Task: estimate the HSE06+D3 result for Al3BC3 in P63/mmc.
Answer: calculated band gap 2.64 eV

Q: What does r2SCAN meta-GGA give for a (110)-oriented tetragonal AuFe4Pt3 surface in P4/mmm, tetragonal?
A: The surface energy is 2.11 J/m2.